First-principles data

| Formula | Space group | Method | Remark | Result |
|---|---|---|---|---|
| tetragonal LaMg2H7 | P41212 | DFT (r2SCAN) | signs depend on the cell's orientation | piezoelectric strain coefficient (d14) -1.3 pC/N |
| dehydrated natrolite (Na2Al2Si3O10) | C2 | DFT (r2SCAN) | signs depend on the cell's orientation | piezoelectric strain coefficient (d34) -0.2 pC/N; piezoelectric strain coefficient (d36) 3.0 pC/N |
| monoclinic NiCoP2O7 | C2 | r2SCAN+U and HSE06 | signs depend on the cell's orientation | piezoelectric strain coefficient (d14) 1.0 pC/N; piezoelectric strain coefficient (d16) 16.3 pC/N; piezoelectric strain coefficient (d21) -0.3 pC/N; piezoelectric strain coefficient (d22) 0.5 pC/N; piezoelectric strain coefficient (d23) -0.5 pC/N; piezoelectric strain coefficient (d25) -0.6 pC/N |
| Cu2CdGeSe3S | Cm | DFT (r2SCAN) | signs depend on the cell's orientation | piezoelectric strain coefficient (d11) -0.3 pC/N; piezoelectric strain coefficient (d12) 0.1 pC/N; piezoelectric strain coefficient (d13) 0.3 pC/N; piezoelectric strain coefficient (d15) -3.2 pC/N; piezoelectric strain coefficient (d24) 4.5 pC/N; piezoelectric strain coefficient (d26) 1.8 pC/N |
| orthorhombic Ca2LaTaN4 | Pmn21 | DFT (r2SCAN) | signs depend on the cell's orientation | piezoelectric strain coefficient (d15) -3.5 pC/N; piezoelectric strain coefficient (d24) -3.7 pC/N; piezoelectric strain coefficient (d31) -33.6 pC/N; piezoelectric strain coefficient (d32) -26.2 pC/N; piezoelectric strain coefficient (d33) 83.5 pC/N |
| monoclinic Sn2P2Se6 | Pc | r2SCAN+rVV10 and r2SCAN | signs depend on the cell's orientation | piezoelectric strain coefficient (d31) -2.1 pC/N; piezoelectric strain coefficient (d32) -6.4 pC/N; piezoelectric strain coefficient (d33) 51.5 pC/N; piezoelectric strain coefficient (d35) -14.4 pC/N |
| monoclinic SrTeSe2 | Pm | r2SCAN+rVV10 and r2SCAN | signs depend on the cell's orientation | piezoelectric strain coefficient (d11) 1.8 pC/N; piezoelectric strain coefficient (d12) -0.5 pC/N; piezoelectric strain coefficient (d13) -0.2 pC/N; piezoelectric strain coefficient (d15) -14.1 pC/N; piezoelectric strain coefficient (d24) 21.6 pC/N; piezoelectric strain coefficient (d26) 12.1 pC/N |
| monoclinic MgCd2O3 | Cc | DFT (r2SCAN) | signs depend on the cell's orientation | piezoelectric strain coefficient (d11) -8.7 pC/N; piezoelectric strain coefficient (d12) 9.2 pC/N; piezoelectric strain coefficient (d13) -0.5 pC/N; piezoelectric strain coefficient (d15) -8.9 pC/N; piezoelectric strain coefficient (d24) -9.7 pC/N; piezoelectric strain coefficient (d26) 16.7 pC/N |
| monoclinic ordered Mg0.5Cd0.5Se | Cm | r2SCAN+rVV10 and r2SCAN | signs depend on the cell's orientation | piezoelectric strain coefficient (d31) -2.2 pC/N; piezoelectric strain coefficient (d32) 5.1 pC/N; piezoelectric strain coefficient (d33) -2.9 pC/N; piezoelectric strain coefficient (d35) 6.0 pC/N |
| orthorhombic Bi2TiO5 | Cmc21 | DFT (r2SCAN) | signs depend on the cell's orientation | piezoelectric strain coefficient (d15) -6.6 pC/N; piezoelectric strain coefficient (d24) 22.3 pC/N; piezoelectric strain coefficient (d31) 6.7 pC/N; piezoelectric strain coefficient (d32) 13.6 pC/N; piezoelectric strain coefficient (d33) 25.3 pC/N |
| cubic Th3Bi4 | I-43d | r2SCAN+rVV10 and r2SCAN | signs depend on the cell's orientation | piezoelectric strain coefficient (d14) -7.6 pC/N |
| triclinic Cr4OF11 | P1 | r2SCAN+U and HSE06 | signs depend on the cell's orientation | piezoelectric strain coefficient (d11) 0.0 pC/N; piezoelectric strain coefficient (d12) 0.2 pC/N; piezoelectric strain coefficient (d13) -0.6 pC/N; piezoelectric strain coefficient (d14) 0.3 pC/N; piezoelectric strain coefficient (d15) 0.1 pC/N; piezoelectric strain coefficient (d16) 0.3 pC/N |
| In2Te3 | Cc | r2SCAN+rVV10 and r2SCAN | signs depend on the cell's orientation | piezoelectric strain coefficient (d31) 4.9 pC/N; piezoelectric strain coefficient (d32) 1.2 pC/N; piezoelectric strain coefficient (d33) -1.3 pC/N; piezoelectric strain coefficient (d35) -7.2 pC/N |
| monoclinic Bi10Mo3O24 | C2 | DFT (r2SCAN) | signs depend on the cell's orientation | piezoelectric strain coefficient (d34) 1.2 pC/N; piezoelectric strain coefficient (d36) -5.6 pC/N |
| tetragonal Ag2CdGeTe4 | I-4 | r2SCAN+rVV10 and r2SCAN | signs depend on the cell's orientation | piezoelectric strain coefficient (d14) -7.7 pC/N; piezoelectric strain coefficient (d15) -1.2 pC/N; piezoelectric strain coefficient (d31) -1.0 pC/N; piezoelectric strain coefficient (d36) 1.1 pC/N |
| orthorhombic CdBeSe2 | Pmc21 | DFT (r2SCAN) | signs depend on the cell's orientation | piezoelectric strain coefficient (d15) -3.4 pC/N; piezoelectric strain coefficient (d24) -3.3 pC/N; piezoelectric strain coefficient (d31) -0.6 pC/N; piezoelectric strain coefficient (d32) -1.6 pC/N; piezoelectric strain coefficient (d33) 1.5 pC/N |
| triclinic Nb4VO12 | P1 | r2SCAN+U and HSE06 | signs depend on the cell's orientation | piezoelectric strain coefficient (d21) -5.6 pC/N; piezoelectric strain coefficient (d22) -15.5 pC/N; piezoelectric strain coefficient (d23) 7.9 pC/N; piezoelectric strain coefficient (d24) 5.4 pC/N; piezoelectric strain coefficient (d25) 1.9 pC/N; piezoelectric strain coefficient (d26) 1.9 pC/N |
| Ca3Ga3SbSi2O14 | P321 | DFT (r2SCAN) | signs depend on the cell's orientation | piezoelectric strain coefficient (d11) -4.5 pC/N; piezoelectric strain coefficient (d14) 33.6 pC/N |
| defect chalcopyrite ZnIn2Te4 | - | r2SCAN+rVV10 and r2SCAN | signs depend on the cell's orientation | piezoelectric strain coefficient (d14) -5.4 pC/N; piezoelectric strain coefficient (d15) 2.1 pC/N; piezoelectric strain coefficient (d31) 1.7 pC/N; piezoelectric strain coefficient (d36) -5.7 pC/N |
| rhombohedral GeSb2Te4 | R3m | r2SCAN+rVV10 and r2SCAN | signs depend on the cell's orientation | piezoelectric strain coefficient (d15) -23.4 pC/N; piezoelectric strain coefficient (d22) -11.3 pC/N; piezoelectric strain coefficient (d31) -3.6 pC/N; piezoelectric strain coefficient (d33) 17.7 pC/N |
| PbAl2O4 | Ama2 | DFT (r2SCAN) | signs depend on the cell's orientation | piezoelectric strain coefficient (d15) -7.6 pC/N; piezoelectric strain coefficient (d24) -27.2 pC/N; piezoelectric strain coefficient (d31) -3.2 pC/N; piezoelectric strain coefficient (d32) -2.8 pC/N; piezoelectric strain coefficient (d33) 3.5 pC/N |
| tetragonal Sr2Ca2SbAsO | I4mm | r2SCAN+rVV10 and r2SCAN | signs depend on the cell's orientation | piezoelectric strain coefficient (d15) 0.0 pC/N; piezoelectric strain coefficient (d31) -2.2 pC/N; piezoelectric strain coefficient (d33) 8.2 pC/N |
| Sr2BiGaS5 | Cmc21 | r2SCAN+rVV10 and r2SCAN | signs depend on the cell's orientation | piezoelectric strain coefficient (d15) 7.9 pC/N; piezoelectric strain coefficient (d24) 2.4 pC/N; piezoelectric strain coefficient (d31) 0.6 pC/N; piezoelectric strain coefficient (d32) 8.9 pC/N; piezoelectric strain coefficient (d33) -7.9 pC/N |
| tetragonal CsPO2N2H4 | P43212 | DFT (r2SCAN) | signs depend on the cell's orientation | piezoelectric strain coefficient (d14) -2.7 pC/N |
| rhombohedral Mg3Si9B36C | R3m | DFT (r2SCAN) | signs depend on the cell's orientation | piezoelectric strain coefficient (d15) -2.7 pC/N; piezoelectric strain coefficient (d22) -0.1 pC/N; piezoelectric strain coefficient (d31) 0.3 pC/N; piezoelectric strain coefficient (d33) -3.1 pC/N |
| Na2Ca2(CO3)3 | Amm2 | DFT (r2SCAN) | signs depend on the cell's orientation | piezoelectric strain coefficient (d15) 3.1 pC/N; piezoelectric strain coefficient (d24) 2.9 pC/N; piezoelectric strain coefficient (d31) 0.9 pC/N; piezoelectric strain coefficient (d32) 1.4 pC/N; piezoelectric strain coefficient (d33) -2.1 pC/N |
| tetragonal BaSrMnO4 | I4mm | r2SCAN+U and HSE06 | signs depend on the cell's orientation | piezoelectric strain coefficient (d15) -0.4 pC/N; piezoelectric strain coefficient (d31) 0.9 pC/N; piezoelectric strain coefficient (d33) -5.8 pC/N |
| CaMg2AsP | P3m1 | DFT (r2SCAN) | signs depend on the cell's orientation | piezoelectric strain coefficient (d15) -0.9 pC/N; piezoelectric strain coefficient (d22) 0.6 pC/N; piezoelectric strain coefficient (d31) 0.0 pC/N; piezoelectric strain coefficient (d33) -0.3 pC/N |
| rhombohedral ordered Sr3.5Ca0.5PdO6 | R32 | DFT (r2SCAN) | signs depend on the cell's orientation | piezoelectric strain coefficient (d11) 0.2 pC/N; piezoelectric strain coefficient (d14) 0.1 pC/N |
| monoclinic BiS2 | P21 | r2SCAN+rVV10 and r2SCAN | signs depend on the cell's orientation | piezoelectric strain coefficient (d14) -0.2 pC/N; piezoelectric strain coefficient (d16) 1.1 pC/N; piezoelectric strain coefficient (d21) -2.4 pC/N; piezoelectric strain coefficient (d22) -5.7 pC/N; piezoelectric strain coefficient (d23) 3.1 pC/N; piezoelectric strain coefficient (d25) 0.1 pC/N |
| trigonal AlSiAsS | P3m1 | r2SCAN+rVV10 and r2SCAN | signs depend on the cell's orientation | piezoelectric strain coefficient (d15) 6.2 pC/N; piezoelectric strain coefficient (d22) 0.1 pC/N; piezoelectric strain coefficient (d31) -0.4 pC/N; piezoelectric strain coefficient (d33) 4.0 pC/N |
| tetragonal PtVO4 | I41md | r2SCAN and HSE06 | signs depend on the cell's orientation | piezoelectric strain coefficient (d15) 0.9 pC/N; piezoelectric strain coefficient (d31) -1.4 pC/N; piezoelectric strain coefficient (d33) 2.2 pC/N |